{"compound": "CaYSe2", "space_group": "P4/mmm", "system": "Zr substituting for Ca, 1 in 8", "method": "GGA-PBEsol", "substitution energy E_sub [eV]": 1.92}
{"compound": "As2 Ge1 La4", "space_group": "I-42d", "system": "Al-on-As substitution (Al_As), substituted fraction x = 1/8", "method": "r²SCAN", "substitution energy E_sub [eV]": 3.02}